Task: estimate the MACE-MPA-0 (machine-learned potential) result for In4Al3P4Bi3 in No. 160 (remark: without LO-TO splitting).
Answer: top zone-centre optical mode 422 cm^-1

Task: estimate the DFT (r2SCAN) result for La4CoPdN4 in No. 65.
Answer: volume per atom 17.6 A^3/atom

Task: estimate the DFT (r2SCAN) result for SrPb5Te6 in No. 12.
Answer: average distance from the Pb site to its 6 nearest neighbors 3.279 angstrom

Task: estimate the DFT (r2SCAN) result for Ca2Co3Cd in No. 166 (moments aligned ↑↑↓).
Answer: net spin moment 0.10 Bohr magnetons per atom

Task: estimate the TM result for Ga2AlB2N5 in Imm2 (+5.4% shear strain between [010] and [001]).
Answer: lowest photon energy hν with α ≥ 10 μm⁻¹ 4.431 eV, reflectance at 589 nm 16.84 %, refractive index at a wavelength of 589 nm 2.392, extinction coefficient at 589 nm 0.000, refractive index at a wavelength of 193 nm 2.994 and extinction coefficient at 193 nm 0.785

Q: What does PET-MAD-S 1.6 (machine-learned potential) give for Li4RhAg3 in No. 166?
A: The Voigt–Reuss–Hill shear modulus is 17.34 GPa, the Hill-averaged Young's modulus is 47.19 GPa, the C11 is 100.9 GPa, the C12 is 43.71 GPa, the C13 is 28.88 GPa and the C33 is 104.0 GPa.

Task: estimate the TASK result for strontium oxide in No. 221 (under 5 GPa).
Answer: electron effective mass 0.52 m_0
In experiments on SrO (Fm-3m) at ambient pressure, the electron mass is 0.77 m_e (polaron, Hall mobility).

Task: estimate the DFT (PBEsol) result for ordered MgTe0.2Se0.8 in No. 71 (+2% (100) biaxial strain, out-of-plane dimension fixed) (remark: doubtful).
Answer: electron effective mass 0.28 m_0

Q: What does DFT (PBEsol) give for Ga3B3As4Sb2 in P3m1?
A: The formation energy is 0.08 eV per atom.

Task: estimate the DFT (PBEsol) result for CaTiPb2O6 in F-43m (on the lattice of CaZrPb2O6).
Answer: lowest photon energy hν with α ≥ 10 μm⁻¹ 2.520 eV, reflectance at 589 nm 28.05 %, refractive index at a wavelength of 589 nm 3.248, extinction coefficient at 589 nm 0.100, refractive index at a wavelength of 193 nm 1.735 and extinction coefficient at 193 nm 1.837

Task: estimate the PBEsol+D3(BJ) result for LaAu2Li2 in I4/mmm.
Answer: D(E) averaged from about 0.2 eV below to about 0.2 eV above E_F 0.454 states/eV per atom

Task: estimate the DFT (PBEsol) result for MoWB in No. 127.
Answer: D(E) averaged from about 0.4 eV below to about 0.4 eV above E_F 0.584 states/eV per atom, Voigt–Reuss–Hill shear modulus 162.1 GPa, Hill-averaged Young's modulus 417.7 GPa, C11 551.6 GPa, C12 197.2 GPa and C13 239.9 GPa